Simulation summary

| formula | system | functional | remark | result |
|---|---|---|---|---|
| perovskite-structured BaSnO3 | (110) epilayer with 0% biaxial strain, sp. gr. C2/m, pseudocubic a ≤ b | DFT-PBEsol | the same calculation in r2SCAN+rVV10 missed its lab check; its symmetry isn't settled; the gap is narrow, which makes responses unsure; r2SCAN+rVV10 missed a lab check of how strain shifts anatase's soft mode | soft-mode fraction of the ionic dielectric tensor component ε_ion,aa 0.38; b-axis soft-mode contribution normalized to the b-axis ionic dielectric constant 0.37 |
| anatase TiO2 co-doped with 1 Be substituting for Ti and 2 interstitial H per 16 formula units | minimum-energy configuration among those examined, symmetry P1, at zero applied stress, ideal anatase axes ordered a ≤ b | DFT (LDA) | the same calculation in r2SCAN+rVV10 missed its lab check | soft-mode fraction of the ionic dielectric tensor component ε_ion,aa 0.20; fraction of the c-axis ionic permittivity due to the soft mode 0.12 |